Calculated properties

We ran r²SCAN+rVV10 on rescaled r²SCAN geometries on interstitial H (H_i) diffusion in TiSi2 (Cmcm) (remark: not checked against measurements) and found that its migration barrier for diffusion within the (010) plane (without zero-point energy) is 0.30 eV and its migration barrier for diffusion within the (010) plane (with zero-point energy from r2SCAN) is 0.25 eV.